First-principles data

V_C close to the interface between nitrided SiO$_{2}$ and the polar faces of 4H-SiC, 6.4 Å into the 4H-SiC from interface 1, the Si face, (0001), of 4H-SiC against nitrided SiO2, at a site bonded to 4 Si by hybrid DFT (HSE06) (remark: one site in one model; this method missed its lab check) => E$_{vert}$(+1 → 0) − E$_{V}$ in 4H-SiC 2.19 eV, reorganisation energy released in charge state 0 after vertical charge transition from +1 0.68 eV, E$_{vert}$(0 → +1) − E$_{V}$ in 4H-SiC 0.81 eV, reorganisation energy released in charge state +1 after vertical charge transition from 0 0.70 eV, ΔQ (+1/0) 2.1 amu^½ Å